First-principles data

a-InGaZnO4 (low density, 5.24 g/cc), O atom (neighbours Ga at 1.94 Å (which has 3 O), Zn at 1.95 Å (4 O), In at 2.04 Å (5 O); 2.61 Å from the defect) at an O vacancy holding one H (charge -1; as H on metal; the missing O was bonded to 2 Ga and 1 Zn; nearest metals Ga at 1.4 Å, Ga at 1.4 Å, Zn at 1.9 Å, Ga at 3.8 Å and In at 3.8 Å) by DFT (r2SCAN) (remark: not checked against measurements; a learned potential made the glass; metals trap two of the electrons, and in HSE06 such forms are almost never as stable as charge +1; without the cell's charged background, about 0.2 eV higher per unit of positive charge; with the core hole its sign may differ) => O 1s BE shift (initial state only) vs. mean O BE of the defect-free film -0.27 eV, change in the atom's initial-state O 1s binding energy on introducing the defect -0.27 eV